Calculated properties

YAgSe2 (P2/m); r²SCAN; electron effective mass 0.57 mₑ
monoclinic BeZn3Se2STe (Cm); mTASK; electron effective mass 0.25 mₑ
tetragonal Mg2GeSe4 (I-42m); MS-PBEl; electron effective mass 0.81 mₑ
tetragonal In2Se5 (I4/m); MS-PBEl; electron effective mass 0.25 mₑ
monoclinic Ag2Bi2SeTe3 (C2/m); HISS; electron effective mass 0.11 mₑ
monoclinic Cs2MgZnSTe2 (Cm); LDA (remark: doubtful); electron effective mass 0.23 mₑ
monoclinic Pb4Cd2Se5S (C2/m); r²SCAN (remark: doubtful); electron effective mass 0.17 mₑ
hexagonal KBrF2 (P63/mmc); r2SCAN+D3(BJ); electron effective mass 1.07 mₑ
chalcopyrite LiGaSe2; rev-vdW-DF2; electron effective mass 0.23 mₑ
rhombohedral KNa2Au3P2 (R-3m); r²SCAN; electron effective mass 0.24 mₑ
AgCaYF6 (P3); HISS; electron effective mass 0.70 mₑ
orthorhombic CsAlS2 (Ama2); PBEsol; electron effective mass 0.38 mₑ
tetragonal CuAgCl2 (P-4m2); AM05; electron effective mass 0.20 mₑ
trigonal CsScCdI6 (P312); LDA (remark: doubtful); electron effective mass 0.83 mₑ
RbRhTe2 (R3m); r²SCAN; electron effective mass 0.26 mₑ
monoclinic Cs3RbAg2P2 (Pm); r²SCAN (remark: doubtful); electron effective mass 0.39 mₑ
In4AlAs2Sb3 (Cm); r²SCAN (remark: doubtful: the gap is so narrow that the bands may be inverted); electron effective mass 0.02 mₑ
Rb2MgSiSe4 (I-42m); TASK; electron effective mass 0.76 mₑ
MoWTe4 (P-6m2), 1 + 1 superlattice; LDA; electron effective mass 0.77 mₑ
trigonal B3PAsSb (P3m1); PBEsol; electron effective mass 0.31 mₑ
rhombohedral BaSrTe2O6 (R-3); r²SCAN (remark: doubtful: two programs disagree under PBEsol); electron effective mass 2.47 mₑ
RbPbSbBr4Cl2 (C2); revTPSS; electron effective mass 0.75 mₑ
rhombohedral ZrOHI (R-3m); HSE06+D3(BJ); electron effective mass 1.03 mₑ
monoclinic Zn6Te5Se (Cm); BLYP; electron effective mass 0.09 mₑ